First-principles data

MgCd2BeS4 in P3m1, trigonal / PET-OMat-S (machine-learned potential) / G_Hill 15.41 GPa / polycrystalline Young's modulus (Hill) 42.44 GPa / elastic stiffness c11 70.26 GPa / elastic stiffness c12 47.65 GPa / elastic stiffness c13 43.72 GPa / elastic stiffness c33 116.0 GPa
Al4O4TeSe in Cmmm, orthorhombic / LAK (remark: doubtful: it includes the strain energy of another functional's geometry) / formation energy per atom -1.81 eV per atom
AuInCr4S8 in F-43m, cubic, spins alternating (001) planes / DFT (LDA) / computed lowest direct band-gap energy E_dir 0.520 eV
Ta3Nb4TiC4 in P3m1, trigonal / MACE-MPA-0 (machine-learned potential) (remark: without LO-TO splitting) / maximum zone-center phonon frequency (no LO-TO splitting) 591 cm-1
MgCd4O5 in Cm, -1% uniaxial strain along [010] / DFT-PBEsol / a 11.62 Å / b lattice parameter 3.445 Å / lattice parameter c 8.618 Å / ρ_calc 6.084 g/cm^3 / mean NN distance 2.099 Å / shortest O–X distance (X in the first shell) 1.971 Å
MgSe in P63mc / DFT-PBE / ρ_calc 3.183 g/cm^3 / mean NN distance 2.595 Å / a 4.243 Å / lattice parameter c 34.56 Å / mean distance between the magnesium site and the 4 closest atoms 2.596 Å [experiment: MgSe (phase not stated): density = 4.21 g/cm³]
rhombohedral lanthanum gallium oxide in R-3c, rhombohedral, +1.2% biaxial strain in the (0001) plane / PET-OMAD-S+D3(BJ) (machine-learned potential) / strain energy per atom 3.524 meV per atom / average in-plane normal stress (+ tensile, − compressive) 3.633 GPa
cubic perovskite strontium tin oxide / MS2 / computed Eg 1.82 eV [experiment: SrSnO3 (perovskite, Pnma): optical gap = 4.06 eV]